Computed values

| Formula | System | Theory | Remark | Result |
|---|---|---|---|---|
| Rh(111) clean surface | reaction WCl4* → WCl3* + Cl* (further dissociation; following WCl5 → WCl4* + Cl*; the grafted W is bonded to four Rh of the surface), 0.99 nm² cell | rev-vdW-DF2//r2SCAN+rVV10 | not checked against measurements; its electronic state is in doubt; r2SCAN+rVV10's magnetism here may be an artefact | best-site reaction energy to the product, among the sites sampled -0.19 eV |
| CH$_2$OH* → HCHO* + H* on Ir(100) | - | r2SCAN+rVV10//rev-vdW-DF2 | not checked against measurements | ΔE of reaction with adsorbates at infinite separation -0.53 eV |
| β-phase Si$_3$N$_4$(0001) at coverages of 6.0 NH$_2$ nm⁻² and 6.0 NH nm⁻² | reaction N-Si(SiCl3)Cl2* + NH2 → N-Si(SiCl3)Cl(NH2)* + Cl (ligand's substitution by a radical; following N-H* + Si2Cl6 → N-Si(SiCl3)Cl2* + HCl; the grafted Si is bonded to one NH of the surface; SiCl3 = trichlorosilyl), 1.50 nm² cell | RPBE//r2SCAN+rVV10 | not checked against measurements; a state is metallic, and so sensitive to the k-mesh | E(adsorbed products before desorption) − E(separated reactants) -0.85 eV; E$_{des}$ of the gas-phase product 0.95 eV |
| scission of surface-bound Ru(C2H5)Cl3 into surface-bound RuCl3 and C2H5 on the Al/Ru termination of RuAl(110) | - | rev-vdW-DF2 | this method puts whole depositions too far uphill | ΔE of reaction with adsorbates at infinite separation 0.34 eV |
| the reaction SiBr2I2* → SiBr2I* + I* on Si-terminated ZrSi2(021) (axes c < a < b) | - | optB88-vdW//rev-vdW-DF2 | not checked against measurements | ΔE of reaction with adsorbates at infinite separation -1.65 eV |
| La$_2$O$_3$ (0001) (hexagonal, hydroxylated, 10.0 OH/nm²) | reaction OH* + HCOOH → O2CH* + H2O (surface group's replacement), 1.20 nm² cell | RPBE//r2SCAN+rVV10 | not checked against measurements; the product isn't quite the equation's | ΔE$_{rxn}$ from the separated reactants to the separated products -0.53 eV; energy of reaction from isolated reactants to adsorbed products, before any product desorbs -0.62 eV; desorption energy of the gas-phase product 0.09 eV |
| Co(0001) clean surface | reaction SiH2Cl* → SiH2* + Cl* (further dissociation; following SiH2Cl2 → SiH2Cl* + Cl*; the grafted Si is bonded to three Co of the surface), 0.84 nm² cell | r2SCAN+rVV10 | not checked against measurements | reaction energy ΔE -0.31 eV |
| cleavage of one H atom from adsorbed CH$_4$ to form CH$_3$* and H* on the Sc/Si termination of ScSi(010) (axes chosen so that c < a < b) | - | rev-vdW-DF2 | not checked against measurements | ΔE of reaction with adsorbates at infinite separation 0.01 eV |
| elementary step CCCC(CF$_2$)O* → CCCC(CF)O* + F* on the Al/Cu-terminated θ-CuAl$_2$(101) surface | - | RPBE//rev-vdW-DF2 | not checked against measurements; the surface itself rearranges | ΔE of reaction with adsorbates at infinite separation -0.99 eV |
| dissociation of COOH* into CO$_2$* and H* on the Si-terminated HfSi(210) surface (lattice parameters b < c < a) | - | optB88-vdW//rev-vdW-DF2 | not checked against measurements | ΔE of reaction with adsorbates at infinite separation -0.73 eV |
| dimer-reconstructed Si(100)-(2×1) surface with each dimer atom capped by one Cl | etch step (*Ge)2(*GeCl)SiCl + Cl(g) → (*Ge)(*GeCl)SiCl2 + *Ge• (Cl• breaking the Si-Ge back bond, from the Si side; Ge in place of three of the site's Si neighbours), 1.18 nm² cell | HSE06-D3(BJ)//r2SCAN+rVV10 | not checked against measurements; its electronic state is in doubt; without the halogen atom's spin-orbit coupling | reaction energy relative to the separated reactants -1.50 eV |
| Ge(111), with one H on each top Ge atom | etch step (*Ge)GeF3 → *GeF + GeF2(g) (GeF2 leaving; once the site has reacted with 2 HF), 1.25 nm² cell | RPBE//r2SCAN+rVV10 | r2SCAN+rVV10 missed its lab check on desorption; may include the relief of strain in an etched pit | reaction energy E$_{rxn}$ with the separated products as the final state 0.13 eV |